Calculated properties

- H-terminated Si(001)-(2×1), band of the Si-H stretch of SiH2 bonded to two Si (the higher in wavenumber of 2 such; one mode per cell) at the reacting site before the step H* + H* → H2(g) (with one atom from each of two neighbouring top atoms that aren't dimerised (SiH-H and GeH-H); each site atom also has an outer H), cell area 2.4 nm²: DFT-PBEsol (remark: not checked against measurements; rough, from few k-points) in-plane IR intensity per cell (x + y) 71 km/mol
- amorphous SiO₂ with a surface OH density of 4.1 nm⁻², band of the scissor of CH2 bonded to C and N (mixed with the antisymmetric deformation of CH3 bonded to C; 2 modes per cell) at the reacting site after the step O-H* + O-Hf(NEtMe)3* → (O)2Hf(NEtMe)2* + HNEtMe (earlier: Hf(NEtMe)4 binds at O-H and loses NEtMe as HNEtMe), cell area 1.5 nm²: DFT-PBEsol (remark: not checked against measurements; one small patch, and a learned potential made the glass; the product may have lower forms) IR intensity per cell with the field normal to the surface 2.7 km/mol